Q: What does HSE06 on r²SCAN geometries give for an O atom (bonded to 2 In and 2 Zn; 2.82 Å from the defect) at an O vacancy holding one H (charge +1; as H on metal; the missing O was bonded to 1 In, 1 Ga and 2 Zn; nearest metals Ga at 1.9 Å, Zn at 2.0 Å, In at 2.3 Å, Zn at 2.6 Å and Ga at 3.5 Å) in InGaZnO4 in a low-density amorphous state at 5.53 g/cm³ (remark: such values missed their lab check; a learned potential made the glass)?
A: The ¹⁷O quadrupole coupling constant (C_Q) is 2.37 MHz.

Q: What does DFT-r2SCAN give for an O atom (bonded to 3 Ga; 3.52 Å from the defect) at an O vacancy (charge +2; the missing O was bonded to 3 Ga; nearest metals Ga at 1.8 Å, Ga at 2.2 Å, Ga at 2.4 Å, Ga at 2.4 Å and Ga at 3.2 Å) in amorphous Ga2O3 (remark: such values missed their lab check; a learned potential made the glass; includes a lasting rearrangement of the glass)?
A: The ¹⁷O quadrupole coupling constant (C_Q) is 5.75 MHz and the quadrupolar asymmetry parameter ηQ is 0.80.